Simulation summary

With r2SCAN meta-GGA, we obtain for tetragonal CaLaB12 (P4/mmm) a field gradient Vzz (Ca) of 0.01 ×10²¹ V/m², a field gradient Vzz (La) of 0.29 ×10²¹ V/m², a field gradient's asymmetry (La) of 0.00, a quadrupole coupling size (La) of 1.45 MHz and a highest NQR line (La) of 0.310 MHz. Calculations on monoclinic Y4GeAs2Se (P2/m) with r2SCAN meta-GGA yield a field gradient Vzz (Ge) of 1.92 ×10²¹ V/m², a field gradient's asymmetry (Ge) of 0.80, a quadrupole coupling size (Ge) of 9.10 MHz, a highest NQR line (Ge) of 1.44 MHz, a field gradient Vzz (Se) of -2.52 ×10²¹ V/m² and a field gradient's asymmetry (Se) of 0.20. With r2SCAN+rVV10, we obtain for monoclinic C16H20O (P21) a field gradient Vzz (O) of -15.4 ×10²¹ V/m², a field gradient's asymmetry (O) of 0.97, a quadrupole coupling size (O) of 9.55 MHz and a highest NQR line (O) of 2.54 MHz. With r2SCAN meta-GGA, we obtain for Ca2Mg3Rh2 (C2/m) a field gradient Vzz (Ca) of -2.73 ×10²¹ V/m², a field gradient's asymmetry (Ca) of 0.50, a quadrupole coupling size (Ca) of 2.69 MHz, a highest NQR line (Ca) of 0.562 MHz, a field gradient Vzz (Rh) of -5.11 ×10²¹ V/m² and a field gradient's asymmetry (Rh) of 0.64.